We ran HSE06 on r²SCAN geometries on an O atom (bonded to 1 In, 1 Ga and 1 Zn at 1.85 to 2.12 Å) in amorphous InGaZnO4 of low density (4.75 g/cm³) (defect-free, quenched sample 4) (remark: such values missed their lab check; a learned potential made the glass) and found that its ¹⁷O quadrupolar coupling constant C_Q is 6.06 MHz.